{"formula": "bare (0001) β-Si3N4", "case": "Si atom (in SiH3; bonded to 3 H, and to N of the surface) of reacted Si2H6 (split into SiH2 (on N and Si), H (on Si) and SiH3 (on N and Si)), coverage 0.67 per nm²", "xc": "r²SCAN+rVV10", "remark": "the surface is metastable, as it has a lower form; other products may be lower", "d_min(Si–H) [Å]": 1.47, "longest Si-H bond distance [Å]": 1.60, "Si(adsorbate)-N(surface) bond distance [Å]": 1.70, "height along the surface normal, measured from the adsorbate-free slab's topmost heavy atom [Å]": 1.2}
{"formula": "InF3(01-12)", "case": "ligand transfer F* + TiCl4 → Cl* + TiFCl3, which hands Cl to a top In atom (originally bonded to 6 F; already with 2 Cl in place of as many F), 1.17 nm² cell", "xc": "rev-vdW-DF2//r²SCAN+rVV10", "remark": "r2SCAN+rVV10 missed its lab check on barriers; a higher saddle may lie on the way; a lower path may exist; no saddle was found; the ligand ends on another atom", "max_(i<j) (E_j − E_i) along the reaction path, including desorption [eV]": 1.25}
{"formula": "tetragonal SrTiO3", "sg": "No. 140", "case": "nickel-on-titanium substitution, net spin 1 μB at charge -1 and 2 μB at charge -2", "xc": "DD-r²SCAN", "remark": "one charge is never the lowest (negative U); depends on the cell's size; may include a distortion of the host itself", "trap level E_t − E_v (1-/2-) [eV]": 0.99, "trap depth E_c − E_t (1-/2-) [eV]": 2.76}
{"formula": "reaction NiCp(NO)* → Ni(cyclo[CCHCHCHCH])(NO)* + H* on Ni-terminated δ-Ni2Si(100) (axes b < a < c) precovered with 4.8 I per nm²", "case": "1.05 nm² cell", "xc": "optB88-vdW//rev-vdW-DF2", "remark": "the same calculation in rev-vdW-DF2 missed its lab check on clean surfaces' barriers; it binds differently on the clean surface", "change in apparent activation energy relative to the clean surface, both measured from the gas phase [eV]": 1.47}
{"formula": "Pd2Si", "sg": "No. 189", "case": "cleavage along the (10-10) plane, Fe2P-type structure, cut between atomic planes 1.49 Å apart, with Pd and Si outermost on one side and Pd on the other", "xc": "RPBE on rescaled r²SCAN geometries", "remark": "not checked against measurements; may depend on the slab's thickness; the slab may have begun to change phase, so it may depend on the thickness", "ideal work of separation to form two surfaces relaxed with (1×1) periodicity [J m⁻²]": 2.36}
{"formula": "ZrB2", "sg": "P6/mmm", "case": "Li on Zr's site", "xc": "r²SCAN", "Li Bader charge [e]": 0.88, "Li magnetic moment [μ_B]": 0, "relaxation volume [Å^3]": -2.9, "shortest lithium-boron distance [Å]": 2.52, "shortest lithium-zirconium distance [Å]": 3.14}
{"formula": "the gas-phase ion-pair formation e⁻ + HfF2(NMe2) → HfF2⁻ + NMe2⁺ (rearranged) + e⁻", "xc": "B2GP-PLYP-D3(BJ)//ωB97X-D3(BJ)", "remark": "not checked against measurements", "thermodynamic threshold (T = 0 K) [eV]": 8.92}
{"formula": "monoclinic ZrO2", "sg": "P21/c", "case": "Ni on Zr's site, charge -1, spin 1/2, about C1 symmetry, nucleus: O with 1 Ni at 2.00 Å and 3 Zr at 2.18 to 2.30 Å, 2.0 Å from the atom with the most spin", "xc": "DD-PBE0 on HSE06 geometries", "¹⁷O A_iso [MHz]": -3.64, "uniaxial hyperfine constant b of the oxygen-17 nucleus (A∥ = a + 2b) [MHz]": 4.75, "¹⁷O quadrupole coupling constant [MHz]": -3.99, "atomic spin population (Voronoi partitioning) [electrons]": -0.032}
{"formula": "zinc-blende GaAs", "sg": "No. 216", "case": "tellurium-gallium pair (Te_As–Ga_As), charge 0, spin 1/2, about Cs symmetry, nucleus: Ga with 4 Ga at 2.38 to 2.56 Å, part of the defect and with the most spin", "xc": "HSE06", "atomic spin population (Voronoi partitioning) [electrons]": 0.247, "spin-up minus spin-down s occupation in the atom's PAW sphere [electrons]": 0.001, "local p-channel spin population (PAW-sphere projection) [electrons]": 0.201, "d contribution to the site's PAW-sphere spin magnetisation [electrons]": 0.012}
{"formula": "amorphous Ga-Zn oxide (Ga:Zn = 5:1)", "case": "O atom (bonded to 2 Ga and 1 Zn; to 3 Ga without the defect; 2.92 Å from the defect) at an O vacancy (charge 0; the missing O was bonded to 2 Ga and 1 Zn; nearest metals Ga at 1.3 Å, Zn at 1.8 Å, Ga at 2.4 Å, Ga at 2.9 Å and Zn at 3.5 Å)", "xc": "HSE06 on r²SCAN geometries", "remark": "such values missed their lab check; a learned potential made the glass", "¹⁷O NMR quadrupolar coupling parameter C_Q [MHz]": 4.67}
{"formula": "monoclinic HfO2", "case": "vacancy-niobium pair (V_O–Nb_Hf), charge +2, spin 1/2, on the O site with 3 Hf at a mean 2.08 Å, about C1 symmetry", "xc": "DD-PBE0 on HSE06 geometries", "sum of Hf atomic spin populations [electrons]": 0.17, "sum of Nb atomic spin populations [electrons]": 0.54, "sum of O atomic spin populations [electrons]": 0.28}
{"formula": "H interstitial in 3:1:2 (In:Si:Zn) amorphous In-Si-Zn oxide", "case": "145-atom sample no. 1", "xc": "DD-PBE0 + transition-state theory with r²SCAN prefactors", "remark": "a learned potential made the glass; the activation energy is too high, to judge by measurements on In-Ga-Zn oxides", "activation energy of the defect diffusion coefficient, charge +1, 100–400 °C [eV]": 1.29, "log₁₀(D₀ / cm² s⁻¹) for charge state +1, 100–400 °C": -1.3}
{"formula": "amorphous Ga2O3", "case": "O atom (bonded to 3 Ga; 3.41 Å from the defect) at an O vacancy (charge +2; the missing O was bonded to 4 Ga; nearest metals Ga at 2.1 Å, Ga at 2.1 Å, Ga at 2.3 Å, Ga at 2.4 Å and Ga at 3.1 Å)", "xc": "r²SCAN", "remark": "not checked against measurements; a learned potential made the glass; without the cell's charged background, about 0.2 eV higher per unit of positive charge; with the core hole its sign may differ", "initial-state O 1s core-level binding energy shift relative to the O average in the defect-free film [eV]": 0.52, "defect-induced initial-state shift in the O 1s binding energy of the same atom [eV]": 0.13}
{"formula": "reactant complex of the gas-phase abstraction Rh(EtCp)(cod) + H → Rh(cyclo[C(CH2CH2)CHCHCHCH])(cod) + H2", "case": "doublet; cod: 1,5-cyclooctadiene", "xc": "r²SCAN-D4//ωB97X-D3(BJ)", "remark": "not checked against measurements", "enthalpy at 298 K with respect to the infinitely separated reactants [kJ/mol]": -78.7}
{"formula": "otherwise H-covered Si(110)", "case": "band of the bend of SiH bonded to three Si (4 modes per cell) at the reacting site before the step Br* + H* → HBr(g) (at two bonded surface atoms (Ge-Br and Ge-H)), 1.3 nm² cell", "xc": "PBEsol", "intensity-weighted mean harmonic frequency [cm-1]": 584}
{"formula": "reaction Al(hfac)(CH3)* → Al(CH3)* + hfac* on Al/Cu-terminated θ-CuAl2(101)", "case": "hfac: hexafluoroacetylacetonate", "xc": "harmonic transition-state theory on rev-vdW-DF2", "remark": "this method missed its lab check on barriers; the saddle has no imaginary mode on a rigid slab", "log10 k_fwd (s⁻¹) at 200 °C": -0.7, "log10 k_fwd (s⁻¹) at 300 °C": 1.8, "log10 k_fwd (s⁻¹) at 400 °C": 3.6}